First-principles data

Fm-3m KCl(100) on Cmc21 BaZnF4(010) | r2SCAN+rVV10 | W_sep 0.475 J/m² | shortest interatomic distance across the interface 2.51 Å | potential step due to the interface dipole -0.543 eV
Re on Ga2AsSb(001) | DFT-r2SCAN | interface energy 1.40 J/m²
cubic BaSnO3(100) covered by orthorhombic PbCl2(100) | r2SCAN+rVV10 with HSE06 band edges | valence-band offset (PbCl2 minus BaSnO3) 0.629 eV | conduction-band offset (PbCl2 minus BaSnO3) 2.30 eV
Pbam PbZrO3(001) on F-43m CdS(100) | r2SCAN+rVV10 with HSE06 band edges | valence-band offset (PbZrO3 minus CdS) 0.394 eV | conduction-band offset (PbZrO3 minus CdS) 1.82 eV
NiSi/CdTe(001) Schottky junction | DFT-r2SCAN | interface energy 1.38 J/m²
Ag on amorphous Al2O3 | r2SCAN with HSE06 band edges (remark: a learned potential made the glass; doubtful) | EF − Ev at the interface 4.26 eV
bcc W(110) deposited on orthorhombic SiSe2(110) | r2SCAN+rVV10 with HSE06 band edges (remark: this method failed a lab check: a barrier's change between two metals on one substrate) | Ec − EF at the interface 0.737 eV | EF − Ev at the interface 1.92 eV
cubic RbCaF3(110) covered by cubic RbHgF3(110), coincidence cell 2 | r2SCAN+rVV10 with HSE06 band edges | valence-band offset (RbHgF3 minus RbCaF3) 2.29 eV | conduction-band offset (RbHgF3 minus RbCaF3) -4.20 eV